Computed values

## Ag₂GaBS₄ (I4̄)
PBEsol results
m_h* (harmonic average over directions): 0.761 m_e
shear modulus (VRH average): 23.22 GPa
Young's modulus (Voigt–Reuss–Hill average): 63.90 GPa
elastic tensor component C11: 115.4 GPa
elastic tensor component C12: 75.51 GPa